First-principles data

formula & space group & case & functional & remark & MAE per atom (> 0 for easy axis) [meV atom⁻¹] \\
\hline
manganese telluride (MnTe2) & P-3m1 & isolated sheet, thickness 1 layer & LDA & doubtful & -0.229 \\